CoPtO₄ in I4₁md, Fe_Co, substituted fraction x = 1/4; r²SCAN; DOS near EF (about ±0.4 eV) 0.430 states/eV per atom
Nb₃Mo₅ in Im3̄m; r²SCAN; DOS near EF (about ±0.4 eV) 0.546 states/eV per atom
Mg₃RhPd₂Ga₃ in P6̄2m, In_Mg, substituted fraction x = 1/9; AM05; DOS near EF (about ±0.4 eV) 0.406 states/eV per atom
Ru₂NiCuAl₄ in Pmmm; vdW-DF; DOS near EF (about ±0.4 eV) 0.297 states/eV per atom
SrCa₂Mg₉ in R3̄m, Y_Ca, substituted fraction x = 1/8; AM05; DOS near EF (about ±0.4 eV) 0.628 states/eV per atom
Ti5VRh6 in Immm; HSE; DOS near EF (about ±0.4 eV) 0.457 states/eV per atom
TiNb3C2P2 in P3m1, Bi substituting for P (next to 3 Nb and 3 Ti), 1 in 8; r²SCAN; DOS near EF (about ±0.4 eV) 0.290 states/eV per atom
V5Al3 in C2/m, Nb substituting for V (next to 4 Al and 8 V), 1 in 20; r²SCAN; DOS near EF (about ±0.4 eV) 0.795 states/eV per atom
D024 TiPd₃ in P6₃/mmc, Au_Pd (site 1 of 2), 8.33% Au doping; GGA-PBEsol; DOS near EF (about ±0.4 eV) 0.656 states/eV per atom
Gd₃CI₃ in P2₁/m, Y_Gd (3-fold site), substituted fraction x = 1/12; GGA-PBEsol; DOS near EF (about ±0.4 eV) 1.027 states/eV per atom; spin polarization ratio near the Fermi energy -73.54 %; net spin magnetization integrated over the cell 77.5 μ_B; largest on-site spin moment 6.960 μ_B
Cu5P2 in Ibam; r²SCAN; DOS near EF (about ±0.4 eV) 0.269 states/eV per atom
La₂Pd₄AuSb₃ in P4̄m2, Auᵢ⁰, supercell size: 30 atoms; GGA-PBEsol; DOS near EF (about ±0.4 eV) 0.450 states/eV per atom
Hf₄NO in P1̄, Bᵢ⁰, supercell size: 36 atoms; GGA-PBEsol; DOS near EF (about ±0.4 eV) 0.449 states/eV per atom
AgCu₂AsSe₄ in Fmm2; DFT-LDA; DOS near EF (about ±0.4 eV) 0.311 states/eV per atom
Ta₃Mo₅ in I4mm, Mo_Ta⁰ (next to 10 Mo and 4 Ta), supercell size: 32 atoms; MGGAC; DOS near EF (about ±0.4 eV) 0.502 states/eV per atom
HfTa₅C₆ in P4/mmm; HSE; DOS near EF (about ±0.4 eV) 0.242 states/eV per atom
Y3Si2 in P4/mbm; DFT-LDA; DOS near EF (about ±0.4 eV) 0.851 states/eV per atom; arithmetic mean of the Voigt and Reuss shear moduli 52.03 GPa; Young's modulus (Voigt–Reuss–Hill average) 129.9 GPa; elastic stiffness constant C11 174.4 GPa; elastic stiffness constant C12 47.06 GPa; elastic stiffness constant C13 55.90 GPa
Ta₂CoSi₂ in C2/m, Mn_Co, substituted fraction x = 1/6; HSE; DOS near EF (about ±0.4 eV) 0.336 states/eV per atom
SrRh₄Si₃ in P4/mmm; r2SCAN+rVV10+SOC; DOS near EF (about ±0.4 eV) 0.353 states/eV per atom
Mg₃Ir₂CuIn₃ in P6̄2m, Ca_Mg, substituted fraction x = 1/9; r²SCAN; DOS near EF (about ±0.4 eV) 0.395 states/eV per atom
Y₈ZnAl₂ in C2/m; GGA-PBEsol; DOS near EF (about ±0.4 eV) 1.060 states/eV per atom; arithmetic mean of the Voigt and Reuss shear moduli 23.82 GPa; Young's modulus (Voigt–Reuss–Hill average) 61.82 GPa; isotropic Poisson ratio (VRH) 0.298; polycrystalline longitudinal elastic wave velocity vl 4.195 km s⁻¹; transverse acoustic velocity vT in polycrystalline form 2.251 km s⁻¹
AgAl7 in P4/mmm, neutral Ag-on-Al antisite (site 3 of 4), 32-atom cell; GGA-PBEsol; DOS near EF (about ±0.4 eV) 0.374 states/eV per atom
Ti3S5Te in P3m1, neutral S vacancy (site 5 of 5), 36-atom cell; r2SCAN+D3(BJ); DOS near EF (about ±0.4 eV) 0.504 states/eV per atom
MoPO₄F in C2/c; GGA-PBEsol; DOS near EF (about ±0.4 eV) 0.313 states/eV per atom; spin polarization ratio near the Fermi energy 98.68 %
La2Ir3CuAl4 in C222, neutral Cu-on-Al antisite (site 1 of 3), 30-atom cell; HISS; DOS near EF (about ±0.4 eV) 0.488 states/eV per atom
LiO8 in P-1, K substituting for Li, 1 in 4; rVV10 (remark: doubtful: the average over energy may be far from the value at the Fermi level itself, and can even change the other way); DOS near EF (about ±0.4 eV) 0.336 states/eV per atom
Ta₂W₂Mo in R3̄m, vanadium substituting for W, substituted fraction x = 1/14; HSEsol; DOS near EF (about ±0.4 eV) 0.512 states/eV per atom
Ag₃In₄Sn in P3m1, Sb_Sn, substituted fraction x = 1/4; mBEEF (remark: doubtful: the cells may differ in a second way, such as a distortion that only some of them made, so their differences needn't come from the stated change); DOS near EF (about ±0.4 eV) 0.366 states/eV per atom
SnGe₁₃C₂ in Cm, Al_Ge (site 1 of 13), substituted fraction x = 1/39; r²SCAN; DOS near EF (about ±0.4 eV) 0.108 states/eV per atom
Ga₂Al in P4/mmm; HSE; DOS near EF (about ±0.4 eV) 0.340 states/eV per atom
Y6ZnTe3S2 in C2/m, P substituting for Te (site 1 of 2), 1 in 9; optB88-vdW; DOS near EF (about ±0.4 eV) 0.434 states/eV per atom
MgSc₂In in Cmcm, V_Sc⁰, supercell size: 32 atoms; r²SCAN; DOS near EF (about ±0.4 eV) 0.740 states/eV per atom